Computed values

DD-PBE0 on HSE06 geometries predicts that substitutional Ni on the Ti site (Ni_Ti) in anatase TiO2 in I4_1/amd (charge +1, spin 1/2, about Cs symmetry, nucleus: Ti with 6 O at 1.93 to 1.98 Å, 5.55 Å from the atom with the most spin) (remark: hardly checked against measurements for such a metal; a lower, rearranged state exists) has a ⁴⁷Ti isotropic hyperfine coupling constant of 0.53 MHz and a ⁴⁷Ti anisotropic hyperfine coupling b (A∥ = a + 2b) of 0.11 MHz. r2SCAN on HSE06 geometries predicts that Cl on C's site next to Ti on Si's site in 4H-SiC in P63mc (4H polytype, charge 0, spin 1/2, on the quasi-cubic site of C and the quasi-cubic site of Si, about Cs symmetry, nucleus: Ti with 4 C at 1.96 to 2.39 Å, 1 Cl at 2.41 Å and 1 Si at 2.64 Å, part of the defect and with the most spin) (remark: transition-metal guests' couplings missed their lab check; the ground state is unsure; much of the isotropic part may be the PAW potential's error; the orbital term is left out, and may be large; in a test radical the isotropic part was over 25% off the all-electron value) has a ⁴⁷Ti isotropic hyperfine coupling constant of 21.9 MHz. PBEsol on HSE06 geometries predicts that Li on Al's site next to Ti on Al's site in wurtzite AlN in P63mc (charge -2, spin 1/2, about Cs symmetry, nucleus: Ti with 4 N at 1.86 to 2.16 Å, part of the defect and with the most spin) (remark: transition-metal guests' couplings missed their lab check; much of the isotropic part may be the PAW potential's error; the orbital term is left out, and may be large) has a ⁴⁷Ti isotropic hyperfine coupling constant of 30.5 MHz. DD-PBE0 on HSE06 geometries gives substitutional vanadium on the Ti site in tetragonal SrTiO3 (charge 0, spin 1/2, about C1 symmetry, nucleus: Ti with 6 O at 1.87 to 2.05 Å, 3.87 Å from the atom with the most spin, mean of 2 alike) (remark: hardly checked against measurements for such a metal; some of the distortion may be the host's own) a ⁴⁷Ti isotropic hyperfine coupling constant of 1.19 MHz and a ⁴⁷Ti anisotropic hyperfine coupling b (A∥ = a + 2b) of 0.16 MHz.